Computed values

With DFT-LDA, we obtain for ZnHgI4 (P-4m2) a volume of 33 Å3/atom.